Computed values

Task: estimate the SCAN+rVV10 result for the Zr-Cu-In compound Zr<sub>5</sub>Cu<sub>2</sub>In (I4/mmm, no. 139) (on the lattice of Zr5Cu2Al).
Answer: density of states within about 0.2 eV of the Fermi level 0.807 states/eV per atom

Q: What does SCAN give for the Hf-Zr-Al compound HfZrAl<sub>4</sub> (F-43m, no. 216)?
A: The density of states within about 0.2 eV of the Fermi level is 0.323 states/eV per atom.

Task: estimate the BLYP result for HfAg (P4/nmm) (+2.25% shear strain between [100] and [001]).
Answer: density of states within about 0.2 eV of the Fermi level 0.549 states/eV per atom, mean Fermi velocity 4.968 10⁵ m/s, energy relative to the unstrained cell 2.259 meV/atom and shear stress 1.575 GPa

Q: What does TM give for Ti3Sn (Pm-3m)?
A: The density of states within about 0.2 eV of the Fermi level is 1.378 states/eV per atom.

Task: estimate the DFT-LDA result for GeHgPb<sub>2</sub>Te<sub>4</sub> (Cmmm, no. 65).
Answer: density of states within about 0.2 eV of the Fermi level 0.357 states/eV per atom

Task: estimate the WC result for manganese boride (Mn<sub>2</sub>B) (I4/mcm, no. 140) (+3% uniaxial strain along [100], other dimensions held).
Answer: density of states within about 0.2 eV of the Fermi level 0.834 states/eV per atom

Q: What does HSE give for the Nb-Cu-Al compound NbCu<sub>2</sub>Al (Fm-3m, no. 225)?
A: The density of states within about 0.2 eV of the Fermi level is 0.450 states/eV per atom and the mean Fermi velocity is 4.471 10⁵ m/s.

Q: What does GGA-PBEsol give for the Au-Cu-Li compound AuCu<sub>2</sub>Li (I-4m2, no. 119)?
A: The density of states within about 0.2 eV of the Fermi level is 0.257 states/eV per atom, the mean Fermi velocity is 9.843 10⁵ m/s, the shear modulus (Hill average) is 44.03 GPa, the Young's modulus (Hill average) is 117.5 GPa, the elastic constant C11 is 155.8 GPa and the elastic constant C12 is 109.9 GPa.

Task: estimate the GGA-PBEsol result for the Co-Pt-Rh-Al compound CoPtRh<sub>3</sub>Al<sub>3</sub> (P4mm, no. 99) (remark: doubtful).
Answer: density of states within about 0.2 eV of the Fermi level 0.764 states/eV per atom

Q: What does HSE give for hafnium titanium silicide (HfTi<sub>5</sub>Si<sub>4</sub>) (P4/m, no. 83)?
A: The density of states within about 0.2 eV of the Fermi level is 0.512 states/eV per atom.

Q: What does HSE06+D3(BJ) give for tantalum platinum selenide (TaPtSe<sub>4</sub>) (P-3m1, no. 164)?
A: The density of states within about 0.2 eV of the Fermi level is 0.266 states/eV per atom.

Q: What does r²SCAN give for InTe-II (-1.2% uniaxial strain along [111])?
A: The density of states within about 0.2 eV of the Fermi level is 0.477 states/eV per atom, the mean Fermi velocity is 9.519 10⁵ m/s, the energy relative to the unstrained cell is 0.608 meV/atom and the uniaxial stress, positive in tension is -0.510 GPa.